When C2GeSi5 (Pmm2) is calculated with WC, the density of states within about 0.4 eV of the Fermi energy is 0.077 states/eV per atom.
We ran DFT (r2SCAN) on Zn2AgAu3 (P4/mmm) and found that its density of states within about 0.4 eV of the Fermi energy is 0.243 states/eV per atom.
When Ni2RuFeY4 (I4/mmm) is calculated with DFT (r2SCAN), the density of states within about 0.4 eV of the Fermi energy is 0.494 states/eV per atom.
We ran DFT (PBEsol) on Au5Cr (C2/m) (remark: not the ground state) and found that its density of states within about 0.4 eV of the Fermi energy is 0.478 states/eV per atom, its spin polarisation near the Fermi level is 27.61 % and its max. atomic spin moment ms is 3.679 μB.
When PdAgNb4 (Cmmm) is calculated with DFT (r2SCAN), the density of states within about 0.4 eV of the Fermi energy is 0.651 states/eV per atom, the highest phonon frequency at q = 0 for the cell used in the calculation is 243.6 cm^-1 and the enthalpy of mixing ΔH_mix from the Fmmm end members Nb2Pd and Nb2Ag is -2.056 meV per atom.
When Sr2Ag8ZnHg (P-6m2) is calculated with DFT (LDA), the density of states within about 0.4 eV of the Fermi energy is 0.377 states/eV per atom.
When Sn2AlZn3Y3La3 (Imm2) (at the lattice parameters of La3Y3Zn3AlGa2) is calculated with DFT (r2SCAN), the density of states within about 0.4 eV of the Fermi energy is 0.556 states/eV per atom.
When In4NSb3 (Pmm2) is calculated with r2SCAN+D3(BJ)-ATM+SOC, the density of states within about 0.4 eV of the Fermi energy is 0.135 states/eV per atom.
We ran hybrid DFT (HSE06) on Al6RhNi3Nb2 (I4mm) (pressure: 20 GPa) and found that its density of states within about 0.4 eV of the Fermi energy is 0.325 states/eV per atom.
We ran DFT (PBEsol) on Mo5Ti (P2/m) and found that its density of states within about 0.4 eV of the Fermi energy is 0.522 states/eV per atom.
We ran HISS on VInSe2 (P-6m2) and found that its density of states within about 0.4 eV of the Fermi energy is 0.363 states/eV per atom.
When Ga2Al3La6Ge (C2) is calculated with SCAN, the density of states within about 0.4 eV of the Fermi energy is 0.906 states/eV per atom.
When Cu2MgCa3 (P4/mmm) is calculated with AM05, the density of states within about 0.4 eV of the Fermi energy is 0.734 states/eV per atom.
When PbSnS4 (I422) is calculated with DFT (PBEsol), the density of states within about 0.4 eV of the Fermi energy is 0.059 states/eV per atom and the enthalpy of mixing ΔH_mix from the I4/mcm end members PbS2 and SnS2 is 2.725 meV per atom.
When MoNbZrN3 (P-3m1) is calculated with vdW-DF, the density of states within about 0.4 eV of the Fermi energy is 0.420 states/eV per atom.
When HgMg5O6 (P4/mmm) is calculated with DFT (PBEsol), the density of states within about 0.4 eV of the Fermi energy is 0.033 states/eV per atom, the arithmetic mean of the Voigt and Reuss shear moduli is 70.92 GPa, the modulus of elasticity (Hill average) is 182.5 GPa, the c11 is 290.0 GPa, the c12 is 86.63 GPa and the c13 is 93.95 GPa.
We ran hybrid DFT (HSE06) on Ag2Au3PtPd4La2 (Pm) and found that its density of states within about 0.4 eV of the Fermi energy is 0.208 states/eV per atom and its enthalpy of mixing ΔH_mix from the Imm2 end members LaPd2Pt2Ag and LaPd2Au2Ag is -10.86 meV per atom.
When ZrRu2Ge (P4/mmm) is calculated with hybrid DFT (HSE06), the density of states within about 0.4 eV of the Fermi energy is 0.124 states/eV per atom and the highest phonon frequency at q = 0 for the cell used in the calculation is 287.3 cm^-1.
When Pb2Sn3HgTe6 (Cm) is calculated with vdW-DF-cx, the density of states within about 0.4 eV of the Fermi energy is 0.273 states/eV per atom.
When NiVZrHf (P4mm) is calculated with DFT (PBEsol), the density of states within about 0.4 eV of the Fermi energy is 1.161 states/eV per atom, the spin polarisation near the Fermi level is -0.72 % and the max. atomic spin moment ms is 0.183 μB.
When AlRhIrTa (R3m) is calculated with HISS, the density of states within about 0.4 eV of the Fermi energy is 0.598 states/eV per atom.
We ran DFT (r2SCAN) on Zr3Hf2NbN6 (P3m1) (on the lattice of Zr3Ti2NbN6) and found that its density of states within about 0.4 eV of the Fermi energy is 0.309 states/eV per atom.
We ran hybrid DFT (HSE06) on Mg2CdIr9 (Imm2) and found that its density of states within about 0.4 eV of the Fermi energy is 0.397 states/eV per atom and its enthalpy of mixing ΔH_mix from the Imm2 end members MgIr3 and CdIr3 is -6.737 meV per atom.
When Pd9MgZn2 (P-3m1) is calculated with AM05, the density of states within about 0.4 eV of the Fermi energy is 0.862 states/eV per atom and the enthalpy of mixing ΔH_mix from the Pm-3m end members Pd3Zn and Pd3Mg is 2.237 meV per atom.
When Al2NiMn (Cmmm) is calculated with DFT (r2SCAN), the density of states within about 0.4 eV of the Fermi energy is 0.447 states/eV per atom, the spin polarisation near the Fermi level is 1.75 % and the max. atomic spin moment ms is 3.067 μB.
When ZrTe2Cl2 (C2/m) is calculated with rVV10, the density of states within about 0.4 eV of the Fermi energy is 0.205 states/eV per atom and the highest phonon frequency at q = 0 for the cell used in the calculation is 268.9 cm^-1.
We ran hybrid DFT (HSE06) on Ta2HfSi3C6 (P3m1) and found that its density of states within about 0.4 eV of the Fermi energy is 0.254 states/eV per atom.
When Nb2Sc5O12 (C2/m) is calculated with DFT (PBEsol), the density of states within about 0.4 eV of the Fermi energy is 0.061 states/eV per atom, the arithmetic mean of the Voigt and Reuss shear moduli is 40.70 GPa, the modulus of elasticity (Hill average) is 113.0 GPa, the Poisson's ratio (Voigt–Reuss–Hill average) is 0.388, the longitudinal sound speed in the polycrystalline material is 6.931 km s⁻¹ and the vt (polycrystal) is 2.968 km s⁻¹.
We ran hybrid DFT (HSE06) on PdAuZn10 (C2/m) and found that its density of states within about 0.4 eV of the Fermi energy is 0.189 states/eV per atom.
When Zr2CrPt (Cmmm) is calculated with DFT (PBEsol) (remark: doubtful: it relaxed to a cell whose proportions differ from the given one's by over 8%), the density of states within about 0.4 eV of the Fermi energy is 0.803 states/eV per atom, the spin polarisation near the Fermi level is -18.55 % and the max. atomic spin moment ms is 0.572 μB.
We ran revTPSS on Pt4AgCu5 (Pmmm) and found that its density of states within about 0.4 eV of the Fermi energy is 0.812 states/eV per atom.
When In4PN2Sb (Pm) is calculated with DFT (LDA), the density of states within about 0.4 eV of the Fermi energy is 0.170 states/eV per atom.